First-principles data

Ti-Ag-Al compound TiAgAl2 in P4/mmm by r2SCAN+D3(BJ)-ATM → volume 16 Å³/atom
Cd2ZnS3 (cadmium zinc sulfide) in P3m1, (11-20) surface, 4.1-Å-thick slab by HSE06+D3(BJ) → ionization energy 6.7 eV
Pd5Pt3GeSi7 in Pm by PBEsol → density 9.695 g/cm³, mean distance to the nearest neighbour 2.429 Å, lattice constant a 5.580 Å, lattice constant b 7.074 Å, lattice constant c 6.017 Å, β of the conventional cell 90.08 °
MoSeTe in P63mc, ultrathin sheet, 2-layer-thick film by HSE06@PBE (remark: doubtful) → ionization energy 4.3 eV
PbCaO2 in Pmma by SevenNet-l3i5 (machine-learned potential) → volume 17 Å³/atom
Hg3O2Cl2(010) surface in P21/c, 10.6-Å-thick slab by r2SCAN (remark: doubtful: it includes the strain energy of another functional's geometry) → surface energy 0.3 J/m2
ordered Cd0.5Zn0.5S(11-20) surface in R3m, 6.0-Å-thick slab by PBE+D3(BJ) → electron affinity 3.7 eV
Mg4AsBr3Cl2 in P31m, Br-site Te, site fraction 1/9 by LAK → net spin moment of the cell 1 μB, largest spin moment on one atom 0.477 μB
ordered Hf0.5Ti0.5S2 in P2/m, ultrathin sheet, 2-layer-thick film by PBE+D3(BJ) → cleavage energy 0.5 J/m2
Cu2SnS3 in Cc, (010) surface, 17.5 Å film by RPBE → electron affinity 4.6 eV
ordered W0.75Mo0.25Se2 in Imm2, neutral Se vacancy (site 4 of 4), simulation box of 24 atoms by r2SCAN0 → calculated widest gap near the Fermi level 1.504 eV, calculated gap between filled and empty levels 1.504 eV
TiRe in Cmmm by PBEsol (remark: doubtful: it includes the strain energy of another functional's geometry) → formation energy -0.3 eV/atom